Calculated properties

PBEsol on HSE06 geometries gives the Au-C pair (Au$_\text{Si}$–C$_\text{Si}$) in diamond cubic Si (charge 0, spin 1/2, about Cs symmetry, nucleus: Si with 4 Si at 2.35 to 2.37 Å, 3.88 Å from the atom with the most spin, mean of 2 alike) (remark: the isotropic part lacks core polarization) a Si-29 contact hyperfine constant of -24.3 MHz and an anisotropic ²⁹Si hyperfine constant b (A∥ = a + 2b) of -4.50 MHz.